According to a mean-field microkinetic model on r²SCAN+rVV10//rev-vdW-DF2 (worse than guessing on published processes), thermal ALD of Ru on Ru(0001) from Ru(dmbd)(CO)3, then H2O (doses: 10 Pa for 2 s then 100 Pa for 10 s, with 5 s purges, dmbd: 2,3-dimethylbutadiene) (remark: this model missed its lab check; the model has no sink for the precursor's carbon, so any that stays limits growth; self-limited growth, with solid C favoured) has a net Ru gain per ALD cycle at a substrate temperature of 300 °C of 2.0 atoms/nm².
At the GGA-PBEsol level, the band of the rock of CH3 bonded to C (mixed with the skeletal bend at N bonded to two C and Hf; skeletal bend at Hf bonded to three N and O; the 3rd highest in wavenumber of 3 such; one mode per cell) at the reacting site before the step O-H* + O-Hf(NEtMe)3* → (O)2Hf(NEtMe)2* + HNEtMe (earlier: Hf(NEtMe)4 binds at O-H and loses NEtMe as HNEtMe) on amorphous SiO2 with 4.1 OH/nm² (1.5 nm² cell) (remark: such values missed their lab check in r2SCAN+rVV10; one small patch, and a learned potential made the glass) shows a harmonic vibrational frequency of 435 1/cm.
At the ωB97M-V/SMD//B3LYP-D4 with no outer waters level, the aqueous species MnF2(OH)(H2O)⁻ (distorted tetrahedral, sextet) shows an IAO partial charge of Mn of 1.43 e, a ⟨q_IAO⟩ of the F ligands of -0.85 e, an IAO-derived charge of the aquo ligand of 0.07 e, an intrinsic atomic orbital (IAO) charge of the hydroxo ligand of -0.80 e, a net atomic charge of the most positive H from IAO population analysis of 0.432 e and a spin population on Mn of 4.76.
At the HSE06-D3(BJ)//r²SCAN+rVV10 with a ωB97M-V cluster correction level, the reaction GeH3(g) + H* → GeH4(g) (abstraction by a radical) at a surface Si atom on hydrogen-terminated Si(001)-2×1 surface (2.36 nm² cell) (remark: not checked against measurements) shows an E_ads before reaction (negative = bound) of -0.32 eV, a reaction energy from separated reactants to separated products of -0.18 eV, a ΔE_rxn from separated reactants to products still adsorbed on the surface of -0.40 eV and a volatile by-product desorption energy of 0.21 eV.
At the HSE06 on r²SCAN geometries level, an O atom (bonded to 2 In and 2 Zn at 2.04 to 2.19 Å) in low-density non-crystalline InGaZnO4 (mass density 5.53 g/cm³) (defect-free, quenched sample 3) (remark: such values missed their lab check; a learned potential made the glass) shows a ¹⁷O quadrupolar coupling constant C_Q of 3.22 MHz.
According to ωB97M-V//ωB97X-D3(BJ), the gas-phase dissociation Mo(NtBu)2(NH2)2⁺ → Mo(NtBu)(NH2)2⁺ + NtBu (remark: not checked against measurements) has an energy change on dissociation at 0 K of 3.39 eV.
At the rev-vdW-DF2//r²SCAN+rVV10 level, the reaction SiH2* → SiH* + H* (decomposition of an adsorbed fragment; the group's H moves to a surface Ge atom that is bonded to its site) bridging neighbouring atoms of two dimers in one row (Ge and Ge) on Si(001) 2×1 surface with the first layer replaced by Ge, without co-adsorbates (2.36 nm² cell) (remark: r2SCAN+rVV10 missed its lab check on barriers; the reference surface relaxed to a lower form) shows an activation energy Ea of 1.15 eV and an activation energy of the reverse reaction of 0.77 eV.
At the RPBE on rescaled PBEsol geometries level, the step along [1-10] on the (110) surface of W in Im-3m (unreconstructed, one layer high, from the vicinal (3 3 -2) surface with terraces 4.7 Å wide) (remark: the same calculation in r2SCAN+rVV10 missed its lab check) shows an energy to form one repeat length of step edge of 906 meV and a step energy per unit length of 200.4 meV/Å.
According to PW6B95-D3(BJ)//ωB97X-D3(BJ), the vapor-phase conversion of WCl6 and Al(CH3)3 into W(CH3)Cl5 and Al(CH3)2Cl by exchange of ligands (remark: not checked against measurements) has a ΔH_rxn at 298 K of -53.5 kJ/mol.
According to LDA, a stack of 5 MoS2 monolayers arranged as AbA BaB AcA BaB AbA (sites lettered from the bottom, anions in capitals) (remark: not checked against measurements) has an E_VBM − E_vac (top side) of -5.385 eV and a conduction-band minimum (CBM) measured from the upper-surface vacuum level of -4.590 eV.
At the rev-vdW-DF2//r²SCAN+rVV10 level, an inhibitor layer of 2,2,6,6-tetramethyl-3,5-heptanedione (enol) (bound by Hthd + OH* → C11H19O2* + H2O) on amorphous HfO2 with 6.7 OH/nm² (1.19 nm² cell) (remark: r2SCAN+rVV10 missed its lab check on layers' densities and losses; one patch of a glass that a learned potential made) shows a stepwise reaction energy per added molecule for a coverage increase from 0 to 0.8 molecules/nm² of -0.72 eV, a stepwise reaction energy per added molecule for a coverage increase from 0.8 to 1.7 molecules/nm² of -0.57 eV and a stepwise reaction energy per added molecule for a coverage increase from 1.7 to 2.5 molecules/nm² of 2.17 eV.
At the HSE06 on r²SCAN+rVV10 geometries level, an isolated slab with 6 metal-atom layers built from bulk P21/c Hf0.5Zr0.5O2 in the (100) orientation (Hf and Zr in alternate planes, with 1 × (O replaced by NH) on each face per 27 Å² cell) (remark: not checked against measurements; sensitive to the arrangement of H) shows an abs. face-to-face vacuum-level offset of 0.01 eV and a change in ionization potential relative to the bare film (from the bulk VBM, averaged over both surfaces) of -1.55 eV.
According to r²SCAN+rVV10, a surface Si atom (bonded to 4 Ni and Si, and to N of the adsorbate; level with the adsorbate-free surface's top heavy atom) beside intact adsorbed pyridine on clean (010) face of orthorhombic NiSi (Pnma, shortest axis b) (coverage 0.89 per nm²) (remark: the thin slab distorts; the surface is metastable, as it has a lower form) has a shortest Si–Ni bond length of 2.23 Å, a max. Si-Ni bond distance of 2.49 Å, a d_Si-Si of 2.51 Å and a d(Si–N_ads) of 1.83 Å.
According to harmonic transition-state theory on rev-vdW-DF2, dissociation of adsorbed TaBr2 into TaBr* and Br* on Al-terminated Al3Ta(110) (remark: this method missed its lab check on barriers) has a log10(kf/s⁻¹) at 200 °C of 5.2, a log10(kf/s⁻¹) at 300 °C of 6.4, a log10(kf/s⁻¹) at 400 °C of 7.3 and a log10 of the reverse rate coefficient in s⁻¹ per surface site at 300 °C, for unit coverages of the reacting species of 10.5.
According to rev-vdW-DF2, a coherent epitaxial V film on Cu(110) (remark: the same calculation in r2SCAN+rVV10 missed its lab check on wetting; the program warned about an electronic state) has a −E_ads per atom for the first monolayer, relative to free atoms (positive = bound) of 4.41 eV.
According to r²SCAN-D4//ωB97X-D3(BJ), the gas-phase dissociative electron attachment e⁻ + GaH2(OSiMe3) → GaH(OSiMe3) + H⁻ (remark: not checked against measurements) has a thermodynamic threshold energy at 0 K of 2.52 eV.